Formula  Symmetry  Method  Result
AgMgCr4Se8  F-43m, No. 216  r²SCAN  net magnetization 0.43 T; spin polarization at the Fermi level 61 %
Hf2Mn3Ni  R-3m, No. 166  r²SCAN  net magnetization 0.97 T; spin polarization at the Fermi level -8 %
Mn4Co3Rh  I4/mmm, No. 139  r²SCAN  net magnetization 1.97 T; spin polarization at the Fermi level 71 %
La3Ag2In4  C2/m, No. 12  r²SCAN  net magnetization 0.038 T; spin polarization at the Fermi level 49 %
Na2CuZnF6  P2_1/c, No. 14  r²SCAN  net magnetization 0.10 T
LaYNi10  Pmmm, No. 47  r²SCAN  net magnetization 0.26 T; spin polarization at the Fermi level -55 %
Rb2CrU3O12  R-3m  r²SCAN+U  net magnetization 0.075 T
Pu2Br8F  C2/m, No. 12  r²SCAN+rVV10  net magnetization 0.21 T; spin polarization at the Fermi level 100 %